Computed values

crystal, symmetry, case, theory, remark, "EB(Ga 2p) − EB(Ga 2p, perfect crystal) [eV]"
wurtzite gallium(III) nitride, No. 186, "P replacing N adjacent to the Ga vacancy, charge -3, atom: Ga with 3 N at 1.97 to 1.98 Å and 1 P at 2.23 Å, 2.2 Å from the defect", PBEsol ΔSCF on r²SCAN geometries, "such values missed their lab check, which had only other elements", -1.43